RuTi2PbO6 [No. 225], pressurized to 8 GPa / PBEsol+DMFT / long-time d-shell moment in the paramagnet (maximum over sites) 3.802 μB / instantaneous d-shell moment (maximum over sites) 3.829 μB